Computed values

Calculations on the gas-phase dissociative ionization e⁻ + InCl(NMe2) → InCl + NMe2⁺ (rearranged) + 2 e⁻ with CCSD(T)//ωB97X-D3(BJ) (remark: not checked against measurements) yield a 0 K thermochemical threshold energy of 6.23 eV.
Calculations on a free-standing 0.79 nm thick (0001) film of Co (P63/mmc) (4 atomic layers, with 9.6 Cl atoms/nm² adsorbed in an ordered layer on the top face, 300 K, current along [11-20]) with PBEsol (remark: not checked against measurements; a lower magnetic state may have been missed; the adsorbed atoms are so close that they probably repel and overlap) yield a Sharvin conductance per unit width of 9.38 G₀/nm, a ballistic conductance per unit cross-sectional area of 0.917 ×10¹⁵ S/m², a Sharvin conductance per unit area relative to the bulk value of 0.822, a conductivity relative to bulk at the same constant relaxation time of 0.745, a percentage of ballistic conductance carried by majority-spin electrons of 48 % and a ballistic conductance ratio G/G_clean (same crystallographic direction) of 0.741.
With RPBE//rev-vdW-DF2, we obtain for Mo(CH2CHCH2)Cp(CO)2 adsorbed on Mo(110) precovered with 9.1 CO per nm² (1.75 nm² cell) (remark: the same calculation in rev-vdW-DF2 missed its lab check on clean surfaces; it may split as it lands) a ΔE_ads relative to the clean surface (positive = weaker adsorption) of 3.60 eV.
Calculations on the band of the antisymmetric deformation of CH3 bonded to Si (6 modes per cell) at the reacting site after the step Hf-O-H* + SiMe3(NMe2) → Hf-O-SiMe3* + HNMe2 (earlier: HfCl4 binds at O-H and loses Cl as HCl, then H2O replaces the grafted group's Cl with OH, releasing HCl (three times)) on α-cristobalite SiO2(101) with 4.9 single silanols per nm² (1.6 nm² cell) with PBEsol (remark: not checked against measurements; another conformer than in r2SCAN+rVV10; a dipole slope is far from the other methods'; the product may have lower forms; rough, from few k-points) yield a per-cell infrared absorption intensity summed over x and y in the surface plane of 13 km/mol.
Calculations on the perovskite compound KTaO3 ((110) film at +2% biaxial strain, space group Cmm2, pseudocubic axes a ≤ b, single domain at 0 K and fixed strain) with r2SCAN+rVV10 with PBEsol's Born charges and ε∞ (remark: this method missed its lab check; the cell is polar, so this may be a frozen ferroelectric's response; the soft mode is very sensitive to the pseudopotentials) yield a through-thickness large-signal dielectric constant κ for a ±1 MV/cm field swing of 126, a field-induced polarization perpendicular to the film at 1 MV/cm of 11.09 μC/cm² and an energy density ∫E dP on charging to 1 MV/cm along the surface normal of 4.85 J/cm³.
Calculations on BP (F-43m) with Te on 3.12% of the P sites (1.3×10²¹ cm⁻³) (periodic array of neutral dopants, at the undoped r2SCAN lattice, no spin-orbit coupling) with HSE06 on r2SCAN geometries (remark: not checked against measurements) yield a Fermi energy measured from the bottom of the conduction band in the dopant-free host with as many added electrons and a uniform neutralizing background of 0.312 eV.
Calculations on wz-GaN:Mg,Zr with 16.7% Mg and 16.7% Zr as percentages of all cation sites ((0001) film, -2% biaxial strain, Ga32Mg8Zr8N48 SQS cell, homogeneous polarization switching via the h-BN-like structure) with r2SCAN+rVV10 (remark: not checked against measurements) yield an activation barrier for ferroelectric switching of 447.4 meV per formula unit, an E_reversed − E_initial (dopants fixed in place) of -1.2 meV per formula unit and a ½ΔP on switching, c-axis component of 128.9 μC/cm².
With rev-vdW-DF2, we obtain for the band of the Al-O stretch of OH bonded to Al (mixed with the bend of OH bonded to Al; motion of the slab's own bonds; the higher in wavenumber of 2 such; 2 modes per cell) on AlN(0001), with OH on three in four of the top Al atoms and H2O on the rest (1.0 nm² cell) (remark: the slab has an unscreened polarization field) an intensity-weighted band center in the harmonic approximation of 789 cm⁻¹.
Calculations on an interstitial Ir atom (Ir_i) in Ta (P42/mnm, tetragonal) with optB86b-vdW on r2SCAN geometries (remark: not checked against measurements) yield an E_sol(Ir) vs. bulk Ir of 1.61 eV.
Calculations on the recoil ejection of SiH from the surface of H-terminated Si0.5Ge0.5(100)-(2×1) (one H per dimer atom) (kick 50° from the outward normal at a random open azimuth to the group SiH as a whole, which has 3 Si-Ge bonds to the surface and whose Si lies 1.47 Å below the highest atom, 1.22 nm² cell at 0 K, one trajectory after a recoil of 8.626 eV) with r2SCAN molecular dynamics yield a change in potential energy ΔU at t = 10.83 fs of 1.85 eV, a change in potential energy ΔU at t = 23.6 fs of 4.36 eV, a change in potential energy ΔU at t = 40.92 fs of 4.79 eV, a change in potential energy ΔU at t = 62.96 fs of 5.88 eV, a change in potential energy ΔU at t = 86.08 fs of 5.88 eV and a change in potential energy ΔU at t = 110.96 fs of 6.19 eV.
With r2SCAN, we obtain for an In atom (bonded to 5 O; 3.89 Å from the defect) at an O vacancy with one H 2.2 Å away (charge -1; as H on metal; the missing O was bonded to 1 In, 1 Ga and 1 Zn; the metals nearest to the vacant site are In at 1.6 Å, Ga at 1.7 Å, Zn at 2.5 Å, Zn at 2.7 Å and Ga at 3.7 Å) in InGaZnO4 in the amorphous phase (remark: such values missed their lab check, which had only other elements; a learned potential made the glass; metals trap two of the electrons, and in HSE06 such forms are almost never as stable as charge +1) a ¹¹⁵In nuclear quadrupole coupling constant (C_Q) of -162 MHz and a quadrupolar asymmetry parameter ηQ of 0.62.
Calculations on Al on Zr's site next to Ta on Zr's site in monoclinic ZrO2 (P21/c) (charge +1, spin 1/2, about C1 symmetry) with PBEsol on HSE06 geometries (remark: a lower, rearranged state exists) yield a summed spin population Σρ(Al) of -0.01 electrons, a summed spin population Σρ(O) of 1.04 electrons, a summed spin population Σρ(Ta) of 0.00 electrons and a summed spin population Σρ(Zr) of -0.04 electrons.
Calculations on an O atom (bonded to 4 Zn; 2.97 Å from the defect) at an O vacancy holding one H (charge -1; as H on metal; the missing O was bonded to 1 In and 3 Zn; nearest metals Zn at 1.8 Å, Zn at 2.0 Å, Zn at 2.2 Å, In at 2.7 Å and Zn at 3.0 Å) in amorphous indium-zinc oxide (1:5 In:Zn) with HSE06 on r2SCAN geometries (remark: such values missed their lab check; a learned potential made the glass; it may ionize in a larger cell; metals trap two of the electrons, and in HSE06 such forms are almost never as stable as charge +1; includes a lasting rearrangement of the glass) yield a ¹⁷O C_Q of 3.48 MHz.
Calculations on Li substituting for Zn (Li_Zn) in ordered Mg0.5Zn0.5O (Pmc21, orthorhombic) (ordered alloy, under the most favorable growth conditions for the defect, Δμ_Li = -2.48 eV and Δμ_Zn = -2.18 eV relative to the elemental phases) with r2SCAN with HSE06 band edges (remark: the host itself is unstable; the chemical potentials are unsure; not checked against measurements) yield a ΔEf(q = +1) with the Fermi energy at the VBM of 2.01 eV, a ΔEf(q = -1) with the Fermi energy at the VBM of 2.88 eV and a formation energy for EF in the middle of the band gap of 0.94 eV.
With rev-vdW-DF2, we obtain for Rh(cyclo[C(CH2)CHCHCHCH]) adsorbed on Rh(100) (remark: an adsorbate's ring lies on the surface, and has nearly left its metal) a Bader net charge Q_ads of -0.18 e, a work function change upon adsorption at one adsorbate per 1.16 nm² of -0.86 eV and a highest-frequency harmonic mode of the adsorbate of 3096 cm⁻¹.
Calculations on wz-AlN:Ca,Hf with 16.7% Ca and 16.7% Hf as percentages of all cation sites ((0001) film, εxx = εyy = -2%, single SQS cell (Al32Ca8Hf8N48), lowest unconstrained switching pathway found, 48 f.u. switched) with HSE06 on r2SCAN+rVV10 geometries (remark: not checked against measurements) yield an activation barrier for ferroelectric switching of 34.8 meV per formula unit.
With r2SCAN, we obtain for Bi migration by the vacancy mechanism in Ir (Fm-3m) (on Ir's site, paired with a vacancy of Ir) (remark: not checked against measurements) a migration barrier in all three dimensions of 2.72 eV, a peak energy of the highest impurity–vacancy exchange step, measured from the most strongly bound impurity–vacancy pair of 0.61 eV and an Eb(solute–vacancy), with Eb > 0 for attraction of 0.90 eV.
With harmonic transition-state theory on RPBE//rev-vdW-DF2, we obtain for the reaction Ti(CH3)Cl3* → Ti(CH3)Cl2* + Cl* on Si-terminated C54-TiSi2(111) precovered with 17.6 H per nm² (1.36 nm² cell) (remark: the layer has a lower arrangement that the search missed; the barrier may be far too high, as the path may not begin at the reactant's lowest pose; the saddle has no imaginary mode on a rigid slab; the surface itself rearranges; the search may have missed a lower arrangement of the layer; may include a further rebuilding of the surface; may be too fast, as any rise to the separated fragments isn't counted) a log10 of the reactive sticking coefficient at 300 °C, neglecting site blocking by the layer of -18.7.
With HSE06, we obtain for Pd substituting for Sc (Pd_Sc) in C-type Sc2O3 (at the 8a Wyckoff position with 6 O nearest neighbours, average distance 2.12 Å) (remark: a further charge may be stable) a lowest stable charge state of -3 e.
With rev-vdW-DF2, we obtain for an ordered monolayer of the sulfonic acid C8H18O3S (R-SO3H → RSO3* + H*, R = octyl, H* on a surface anion) on adsorbate-free rutile-type GeO2(110) (remark: not checked against measurements; sensitive to the slab's thickness; a small difference, which magnifies errors; at one density or more, not every molecule is bonded to the surface) an incremental reaction energy per added molecule (3.74 → 4.20 nm⁻², negative if exothermic) of -1.2 eV.
Calculations on the HF-mediated cleavage of the Si–N bond in the Si-rich SiN_x cluster Si(SiH3)2(NH2)–NHSiH3 in aqueous solution (extra explicit waters: 3, etchant: 1 M, mechanism: associative) with r2SCAN-D4/SMD//B3LYP-D4 (remark: this method missed its lab check; the change with temperature is unreliable; probably overstates the barrier, as another protonated group would leave first; a lower path may exist; ωB97M-V's Si-N barriers are far below those from measured etch rates) yield a log10 of the reaction rate per bond in 1/s from the Eyring equation at 80 °C with 1 M etchant of 3.7.
Calculations on S-covered TiN(100) at a coverage of 16.8 S atoms/nm², starting from the clean surface (0.71 nm² supercell) with r2SCAN+rVV10 (remark: a rebuilt layer, which a real surface needn't reach; the slab may be too thin) yield a broken back-bond count per simulation cell of 24.
Calculations on 2H-MoS2:O (P63/mmc, 6.25% S-site substitution, [O] = 2.3×10²¹ cm⁻³) (bulk layered structure, periodically repeated neutral impurities, r2SCAN+rVV10 lattice of the pure host, spin-orbit coupling not included) with TASK on r2SCAN+rVV10 geometries (remark: not checked against measurements) yield a free carriers per dopant in the host bands of 0.00.
With HSE06-D3(BJ)//r2SCAN+rVV10 with a CCSD(T) cluster correction, we obtain for the etch step (*Si)3Si(OH) + HCl(g) → (*Si)3SiCl + H2O(g) (HCl replacing OH) on OH-functionalized silicon (111) with a single Si-OH bond at each outermost atom (cell area 1.15 nm²) (remark: not checked against measurements; a proton is already shared or passed in the adsorbed state) a pre-reaction adsorption energy (negative = favorable) of -0.35 eV.